Calculations on a top Zr atom (originally bonded to 6 O) carrying 2 SCH3 (the surface has 2 H on its O atoms) on clean (-111)-oriented slab of monoclinic ZrO2 (1.33 nm² surface cell) with r²SCAN+rVV10 (remark: a state may be metastable) yield a Bader charge of the Zr atom of 2.58 e, a net Bader charge of all ligands of -1.19 e, a displacement of the Zr atom toward the vacuum of 0.05 angstrom, a minimum bond length of the Zr atom to the surface of 2.09 angstrom and a remaining back-bond count of the Zr atom to the surface of 5. Calculations on Ge_i in amorphous Ti47N33O20 (atom relaxed after insertion at the largest voids, unweighted mean over sites) with r2SCAN (remark: not checked against measurements; a learned potential made the glass) yield an incorporation energy with respect to bulk Ge of 1.56 eV. Calculations on a restructured fluorinated hexagonal-La2O3(0001) slab with F, after HF adsorption at 5.0 per nm² (1.20 nm² surface cell) with r²SCAN+rVV10 (remark: a rebuilt layer, which a real surface needn't reach) yield an initial mean Bader charge of surface La later bonded to 2 added F of 2.22 e, a mean net atomic charge (Bader) after modification, surface La with 2 added F neighbours of 2.31 e, an average bond length d_avg of unbroken back bonds to F and O (pre-modification, surface La that bonds to 2 added F) of 2.456 angstrom and a bond distance averaged over the intact back bonds from surface La carrying 2 added F to its F and O neighbors, after modification of 2.538 angstrom. With ωB97X-D3(BJ), we obtain for the gas-phase protolysis Pt(CH3)2CpI + HI → Pt(CH3)CpI2 + CH4 a Pt–I internuclear separation for the new bond in the first-listed product of 2.58 angstrom, a Mayer bond order between the newly bonded Pt and I atoms in the first product of 0.84, a Hirshfeld stockholder charge on the first product's platinum atom of 0.41 e, a H–C internuclear separation for the new bond in the second-listed product of 1.10 angstrom and a Mayer bond index for the H-C bond formed in the second product of 1.00. With BEEF-vdW on rescaled rev-vdW-DF2 geometries, we obtain for outward migration of boron at the Al/Rh-terminated (110) surface of RhAl (initial state: most stable subsurface site down to 2.15 Å, final state: most stable surface site, 1.3 B atoms nm⁻²) (remark: not checked against measurements; run without spin, though it may be magnetic) an overall energy barrier without zero-point correction of 0.08 eV. Calculations on the reaction CN* → C* + N* on Al-terminated D023-ZrAl3(110) with r²SCAN+rVV10//rev-vdW-DF2 (remark: the same calculation in rev-vdW-DF2 missed its lab check) yield an intrinsic activation energy of the surface step, from the adsorbed reactant of 1.32 eV. Calculations on the gas-phase oxidative addition of CH4 to Ru(CH2CHCHCH2)(CO)2 to form RuH(CH2CHCHCH2)(CH3)(CO)2 with transition-state theory with Eckart tunneling on PBE0-D3(BJ)//ωB97X-D3(BJ) (remark: the same calculation in ωB97M-V missed its lab check on rates; may be far slower at low pressure) yield a log10 of the high-pressure-limit rate constant (cm³ molecule⁻¹ s⁻¹) at 100 °C of -21.9, a log10 of the high-pressure-limit rate constant (cm³ molecule⁻¹ s⁻¹) at 200 °C of -20.1, a log10 of the high-pressure-limit rate constant (cm³ molecule⁻¹ s⁻¹) at 300 °C of -18.9 and a log10 of the high-pressure-limit rate constant (cm³ molecule⁻¹ s⁻¹) at 400 °C of -18.0. Calculations on a Ga atom (bonded to 4 O; 3.48 Å from the defect) at an O vacancy (charge 0; the missing O was bonded to 4 In; nearest metals In at 1.7 Å, In at 1.9 Å, In at 2.3 Å, In at 2.4 Å and Ga at 3.5 Å) in amorphous In-Ga mixed oxide with a molar In-to-Ga ratio of 2:1 with HSE06 on r²SCAN geometries (remark: such values missed their lab check; a learned potential made the glass; it may ionize in a larger cell; the sign means little, as η is near 1) yield a ⁷¹Ga quadrupolar coupling constant C_Q of -19.8 MHz. With r2SCAN, we obtain for Mg on Sc's site next to N on O's site in cubic Sc2O3 (space group Ia-3) (charge +3, C1 symmetry, atom: the defect's Mg, with 5 O as neighbours) an on-site IFC along the stiffest principal axis (rest of the lattice fixed) of 13.2 eV/Å², a middle eigenvalue of the on-site force-constant matrix with all other atoms held fixed of 12.2 eV/Å² and an on-site force constant along the softest direction (all other atoms fixed) of 9.07 eV/Å². With LAK on r²SCAN geometries, we obtain for an O atom (bonded to 2 In, 1 Ga and 1 Zn; to 1 In, 1 Ga and 1 Zn without the defect; 3.95 Å from the defect) at interstitial H (charge -1; as H on metal; nearest metals Ga at 1.7 Å, Ga at 1.8 Å, Ga at 2.6 Å, Zn at 2.7 Å and In at 3.1 Å) in amorphous oxide with a metal composition of In:Ga:Zn = 1:4:1 (remark: such values missed their lab check; a learned potential made the glass; usually not the lowest form at this charge) a ¹⁷O quadrupolar coupling constant C_Q of 2.35 MHz. With HSE06, we obtain for the H_i–Si_Hf center in monoclinic hafnium oxide (net magnetization 1 μB (q = 0), 0 μB (q = -1)) (remark: one charge is never the lowest (negative U); one vibration describes it poorly; such barriers missed their lab check, and real ones can be far lower) a classical electron capture barrier at charge 0 from the configuration coordinate diagram of 0.18 eV and a nonradiative electron capture barrier in the Marcus approximation, charge state 0 before capture of 0.08 eV. Calculations on SiGe oxide etching by acid hydrolysis with H3O⁺(aq) (cluster Ge(OH)F2-OSiH3, Ge-O bond broken) (associative pathway, 3 additional explicit waters, etchant concentration 1 mol/L) with ωB97M-V/SMD//B3LYP-D4 (remark: this method missed its lab check; probably too high, as the hydronium must stay beside the bond) yield a relative electronic energy of the pre-reactive complex (separated reactants set to zero) of -32.4 kJ mol⁻¹, an electronic energy ΔE of the first TS (formation of the germanium-oxygen bond) with the isolated reactants as zero of -23.3 kJ mol⁻¹, a ΔE_elec of the first intermediate (adduct) vs. separated reactants of -59.1 kJ mol⁻¹, a ΔE_elec of transition state TS2 (2-fold H transfer) vs. separated reactants of -32.7 kJ mol⁻¹, an electronic energy of the adduct intermediate IM2 with respect to the separated reactants of -51.3 kJ mol⁻¹ and a ΔE(TS3, H transfer) relative to isolated reactants of -34.8 kJ mol⁻¹.